Calculated properties

Calculations on a neutral As vacancy in InAlAsP in Pmm2 (32-atom cell) with r2SCAN yield a highest spin magnetic moment among all atomic sites of 0.061 Bohr magnetons.

Calculations on a two-dimensional (2D) nanosheet of V2F3Br3 with r2SCAN yield a highest spin magnetic moment among all atomic sites of 1.651 Bohr magnetons.

Calculations on CrGaO3 in R3c with r2SCAN yield a highest spin magnetic moment among all atomic sites of 2.900 Bohr magnetons.

With WC, we obtain for a two-dimensional (2D) nanosheet of GeCrTe3 in R-3 (1-layer-thick film) a highest spin magnetic moment among all atomic sites of 3.158 Bohr magnetons.

With PBE+U, we obtain for Fe2O3(0001) surface in R-3c (8.9 Å thick layer) a highest spin magnetic moment among all atomic sites of 4.172 Bohr magnetons.

Calculations on a sheet of GeCr2SiTe6 in R3 (2 layers) with PBE+D3(BJ) yield a highest spin magnetic moment among all atomic sites of 2.974 Bohr magnetons.

Calculations on a neutral vacancy on the Ge sublattice in gamma-Mg2GeO4 (28-atom simulation cell) with PBEsol (remark: doubtful: the cell, or its vacuum, may be too small for this result) yield a highest spin magnetic moment among all atomic sites of 0.706 Bohr magnetons.

With HSE06, we obtain for Se substituting for As in K3As in P63/mmc (1 in 6) a highest spin magnetic moment among all atomic sites of 0.007 Bohr magnetons.

Calculations on LaMnAs(100) surface in P4/nmm (4.0 Å thick layer) with PBEsol yield a highest spin magnetic moment among all atomic sites of 0.928 Bohr magnetons.

With WC, we obtain for neutral Al on the Sb site (site 2 of 2) in Al5P3Sb2 in R3m (40-atom simulation cell) a highest spin magnetic moment among all atomic sites of 0.000 Bohr magnetons.

With PBEsol+U, we obtain for Gd2O2Se in P-3m1 a highest spin magnetic moment among all atomic sites of 6.853 Bohr magnetons.

With LAK, we obtain for CoZn4O5 in Immm a highest spin magnetic moment among all atomic sites of 2.684 Bohr magnetons.

With r2SCAN, we obtain for a Hg atom occupying a Li lattice site in ferroelectric LiTaO3 in R3c (1 of 14 replaced) (remark: doubtful) a highest spin magnetic moment among all atomic sites of 0.193 Bohr magnetons.

Calculations on CeB6 in Pm-3m with PBEsol yield a highest spin magnetic moment among all atomic sites of 0.512 Bohr magnetons. Experimentally, CeB6 (Pm-3m) has an ordered moment of 0.7 μB (CaB6 type, for Ce, 1.3 K).

With r2SCAN, we obtain for Sr2RuHfO6 in I4/m a highest spin magnetic moment among all atomic sites of 1.450 Bohr magnetons.

With PBEsol, we obtain for MnTe in Cmc21 a highest spin magnetic moment among all atomic sites of 4.008 Bohr magnetons. As measured, MnTe (NiAs type, P63/mmc) has an ordered moment of 5 μB (for Mn).